Relaxed structures from a DFT study of the gas-phase ligand exchange WBr5 + SiH3N(CH3)2 → W(N(CH3)2)Br4 + SiH3Br

They can include metastable forms and fragments. Learned potentials proposed many of the starting structures.

The reactants' complex (5 Br, 2 C, 9 H, 1 N, 1 Si and 1 W atoms, doublet), relaxed in ωB97X-D3(BJ):
19
pbc="F F F"
W -1.46 -0.853 -1.055
Br -3.3 -1.788 -2.287
Br 0.22 -2.427 -1.87
Br -0.882 0.587 -2.966
Br -2.873 0.85 -0.046
Br -1.874 -2.429 0.793
C -0.058 0.15 1.696
H -1.043 0.579 1.915
H -0.046 -0.891 2.034
H 0.712 0.723 2.237
N 0.209 0.216 0.227
C 0.387 1.658 -0.124
H 1.125 2.114 0.555
H 0.733 1.754 -1.158
H -0.567 2.188 -0.022
Si 1.854 -0.511 0.02
H 1.851 -1.892 0.532
H 2.721 0.323 0.895
H 2.29 -0.352 -1.378
